InMe3 adsorbed on bare RuAl(110), coverage 1.00 per nm², reacted: split into InCH3 (on Al and Ru) and 2 × CH3 (on Al and Ru), 2 In-C bonds opened
functional: vdW-DF2
remark: the same calculation in r2SCAN+rVV10 missed its lab check; other products may be lower
energy change on reactive adsorption of the gas-phase molecule (negative if exothermic): -1.71 eV

fluorinated α-Al2O3(0001), with 15.3 bridging F per nm², after adsorbing 2.9 HF per nm², 1.37 nm² cell
functional: r2SCAN+rVV10
remark: a rebuilt layer, which a real surface needn't reach
q_H from Bader charge analysis, averaged over added H with 1 O in the first coordination shell: 0.66 e
⟨d(H–O)⟩ for added H bonded to 1 O: 0.978 Å

Si–O bond cleavage by NH3 in the low-k organosilicate cluster model Si(CH3)(OH)2-OSiH3 in aqueous solution, 3 further explicit waters, etchant at 1 mol/L, associative path
functional: PBE0-D3(BJ)/SMD//B3LYP-D4
remark: this method missed its lab check; the change with temperature is unreliable
decadic logarithm of the Eyring–Polanyi rate per bond in s⁻¹ at 80 °C with etchant at 1 mol dm⁻³: -4.6

bare Ru(0001), RuO4 adsorbed on a full inhibitor layer of benzotriazole (bound by benzotriazole → C6H5N3*; 1.9 per nm²), 1.57 nm² cell
functional: optB88-vdW//r2SCAN+rVV10
remark: not checked against measurements
molecular adsorption energy, E(surface + molecule) − E(surface) − E(molecule): -3.67 eV

Ir(111) (clean surface), C atom (in CH3; bonded to 3 H, and to Ir of the surface) of the adsorbed product of the step InMe3 → InMe2* + Me*, coverage 0.98 per nm²
functional: RPBE ΔSCF on r2SCAN+rVV10 geometries
remark: its lab check passed, but had no case like this; the product may have lower forms
Fermi-referenced C 1s XPS binding energy calibrated to a single measured peak: 282.91 eV

amorphous In-Zn oxide (In:Zn = 5:1), O atom (bonded to 3 In and 1 Zn at 2.01 to 2.35 Å), defect-free, quenched sample 1
functional: HSE06 on r2SCAN geometries
remark: such values missed their lab check; a learned potential made the glass
¹⁷O quadrupolar coupling constant C_Q: -2.01 MHz

N on O's site in amorphous In-Zn oxide (In:Zn = 1:5), at an O site originally bonded to Zn at 1.93 Å, Zn at 1.99 Å, Zn at 2.04 Å, Zn at 2.07 Å, Fermi level at the conduction band minimum, against ½N2 and ½O2
functional: DD-PBE0
remark: a learned potential made the glass; not checked against measurements, and a related check on crystals missed; a single hole may be bound too weakly; one site in one model
E^f (q = 0): 4.95 eV

amorphous HfO2 with a surface OH density of 6.7 nm⁻², Hf atom (in Cl3Hf; bonded to 3 Cl, and to 2 O of the surface) of the adsorbed product of the step O-H* + HfCl4 → O-HfCl3* + HCl, coverage 0.84 per nm²
functional: r2SCAN ΔSCF on r2SCAN+rVV10 geometries
remark: its lab check passed, but had no case like this; one small patch, and a learned potential made the glass; its calibration, in a metal, may not carry over; the product may have lower forms; less sure for a transition metal in a compound
Hf 4f7/2 binding energy (referenced to the vacuum level of the adsorbate-free surface, calibrated to one measured line): 21.22 eV

splitting of surface-bound Si2H6 into surface-bound SiH3SiH2 and one hydrogen adatom on the molybdenum/silicon-terminated (110) face of tetragonal MoSi2
functional: rev-vdW-DF2
remark: not checked against measurements; an adsorbate has partly split
ΔE_rxn (species adsorbed separately): -0.30 eV

H⁺ release from [In(H2O)6]³⁺ to form [In(OH)(H2O)5]²⁺ in aqueous solution
functional: PBE0-D3(BJ)/SMD//B3LYP-D4 with 12 explicit outer waters
remark: the same calculation in ωB97M-V/SMD missed its lab check; the method's mean absolute error on like measurements is 2.2 log units
pKa (25 °C): 2.3

electron-impact fragmentation of Ga(SiH3)2 gas into the positive ion Ga(SiH3)⁺ and the negative ion SiH3⁻
functional: CCSD(T)//ωB97X-D3(BJ)
remark: not checked against measurements
thermochemical threshold E_th(0 K): 7.48 eV

clean TiN(100) surface, reaction Ru(tmm)(CO)3 → Ru(tmm)(CO)2* + CO* (Ru(tmm)(CO)3 = tricarbonyl(trimethylenemethane)ruthenium) at a full inhibitor layer of 1-hexyne (bound by BuCCH → C6H9* + ½ H2; 5.6 per nm²), less one molecule per cell,, 1.78 nm² cell, gas at 10 Pa
functional: transition-state theory on r2SCAN+rVV10
remark: not checked against measurements; a higher saddle may lie on the way; no saddle was found; the product can fall back, so it assumes a further step that takes 1 s; the products lie above the transition state; with estimated vibrations
common logarithm of the net per-site reaction rate in s⁻¹ at 150 °C, competition from other reactions ignored: -11.8
common logarithm of the net per-site reaction rate in s⁻¹ at 250 °C, competition from other reactions ignored: -12.1
common logarithm of the net per-site reaction rate in s⁻¹ at 350 °C, competition from other reactions ignored: -12.3